{"formula": "triclinic Ga15IrO40Sn7Ti", "sg": "P1", "xc": "r2SCANh", "volume [Å3/atom]": 12}